Calculated properties

According to PBEsol, LaIrIn2 (010) (Cmcm) (film thickness 15.3 Å) has a specific surface energy of 0.95 J m-2.

At the PBEsol+D3(BJ) level, the (010) surface of LuBiO4 (C2/c) (10.9 Å film) (remark: doubtful: it includes the strain energy of another functional's geometry) shows a specific surface energy of 1.92 J m-2.

At the PBEsol level, the (11-20) surface of Ba2Pd6GeAs (R-3m) (10.0 Å film) shows a specific surface energy of 0.96 J m-2.

According to r2SCAN, TiNbSi4 (110) (F222) (film thickness 6.2 Å) (remark: doubtful: it includes the strain energy of another functional's geometry) has a specific surface energy of 2.49 J m-2.

According to LDA, the (110) surface plane of lithium oxide (Li2O) (P42/mnm) (film thickness 9.1 Å) (remark: doubtful: it includes the strain energy of another functional's geometry) has a specific surface energy of 0.82 J m-2.

According to PBEsol, Ta3In (110) (P4/mmm) (film thickness 7.2 Å) has a specific surface energy of 2.16 J m-2.

At the r2SCAN+SOC level, the (110) surface of SrSb2 (P21/m) (12.7 Å film) (remark: doubtful: it includes the strain energy of another functional's geometry) shows a specific surface energy of 0.52 J m-2.

At the HSEsol level, Pd6Sb2P (10-10) (P-62m) (film thickness 6.0 Å) (remark: doubtful: it includes the strain energy of another functional's geometry) shows a specific surface energy of 0.97 J m-2.

According to HSE06, the (110) surface of Sc3RhNi2 (P4/mmm) (8.9 Å film) (remark: doubtful: it includes the strain energy of another functional's geometry) has a specific surface energy of 1.47 J m-2.

According to vdW-DF3-opt2, Ta2NbWC2 (11-20) (P3m1) (film thickness 6.2 Å) (remark: doubtful: it includes the strain energy of another functional's geometry) has a specific surface energy of 3.73 J m-2.

At the PBEsol level, the (001) surface of ScMnGe (P4/nmm) (20.2 Å film) shows a specific surface energy of 1.03 J m-2.

At the MACE-MPA-0 (machine-learned potential) level, ordered In0.8Al0.2N (100) (I-4m2) (film thickness 6.9 Å) (remark: doubtful: the cells may differ in a second way, such as a distortion that only some of them made, so their differences needn't come from the stated change) shows a specific surface energy of 1.36 J m-2.

According to PET-MAD-S 1.6 (machine-learned potential), In3GaP2Sb2 (11-20) (R3m) (film thickness 6.5 Å) has a specific surface energy of 0.58 J m-2.

At the r2SCAN+D3(BJ)-ATM level, In3AlAs2Sb2 (11-20) (P3m1) (film thickness 10.9 Å) (remark: doubtful: it includes the strain energy of another functional's geometry) shows a specific surface energy of 0.44 J m-2.

At the MS-PBEl level, ScPd2In2 (0001) (P-3m1) (film thickness 10.9 Å) shows a specific surface energy of 0.98 J m-2.

At the SevenNet-l3i5 (machine-learned potential) level, the (001) surface of MnPt2Zn8 (Immm) (10.5 Å film) (remark: not the ground state) shows a specific surface energy of 1.35 J m-2.

At the r2SCAN+rVV10 level, SrNiTeO6 (11-20) (P312) (film thickness 5.0 Å) shows a specific surface energy of 1.31 J m-2.

According to PET-MAD-S 1.6 (machine-learned potential), Cu2AlBS4 (100) (I-4) (film thickness 7.6 Å) has a specific surface energy of 1.19 J m-2.

According to BEEF-vdW, Ga3AlPSb3 (11-20) (P3m1) (film thickness 10.5 Å) (remark: doubtful: it includes the strain energy of another functional's geometry) has a specific surface energy of 0.38 J m-2.

According to PBEsol+SOC, Co3Pd (111) (Pm-3m) (film thickness 4.1 Å) (remark: doubtful: it includes the strain energy of another functional's geometry) has a specific surface energy of 2.14 J m-2.

At the r2SCAN level, CsBi2F7 (100) (Cmmm) (film thickness 10.9 Å) shows a specific surface energy of 0.29 J m-2.

At the r2SCAN level, Pt3Ge2Si2 (001) (C2/m) (film thickness 14.9 Å) shows a specific surface energy of 1.26 J m-2.

According to BLYP, the (010) surface plane of rubidium metavanadate (RbVO3) (Pbcm) (film thickness 22.6 Å) (remark: doubtful: it includes the strain energy of another functional's geometry) has a specific surface energy of 0.15 J m-2.

At the WC level, ScCu2Si (001) (Cmcm) (film thickness 6.3 Å) (remark: doubtful: it includes the strain energy of another functional's geometry) shows a specific surface energy of 2.14 J m-2.

At the SevenNet-0+D3(BJ) (machine-learned potential) level, ordered Mg0.5Cd0.5O (100) (Pmmn) (film thickness 9.4 Å) shows a specific surface energy of 1.84 J m-2.

At the r2SCAN+D4 level, the (100) surface of Li2ZnSiS4 (I-4) (13.8 Å film) shows a specific surface energy of 0.73 J m-2.

At the vdW-DF3-opt1 level, HgZn2S2Se (11-20) (R3m) (film thickness 5.9 Å) (remark: doubtful: it includes the strain energy of another functional's geometry) shows a specific surface energy of 0.39 J m-2.

At the PBEsol level, the (010) surface of La2NiGaSi2 (Imm2) (6.3 Å film) shows a specific surface energy of 1.46 J m-2.

According to r2SCAN+rVV10, ordered PbS0.2Te0.8 (010) (C2/m) (film thickness 4.5 Å) has a specific surface energy of 0.33 J m-2.

According to HSE06, Ti4PtZn (101) (P4/mmm) (film thickness 8.9 Å) (remark: doubtful: it includes the strain energy of another functional's geometry) has a specific surface energy of 2.24 J m-2.

At the HISS level, BiGaO3 (010) (Pmc21) (film thickness 5.9 Å) (remark: doubtful: it includes the strain energy of another functional's geometry) shows a specific surface energy of 1.13 J m-2.

At the WC level, the (100) surface of CaPtAl (Pnma) (14.2 Å film) (remark: doubtful: it includes the strain energy of another functional's geometry) shows a specific surface energy of 1.46 J m-2.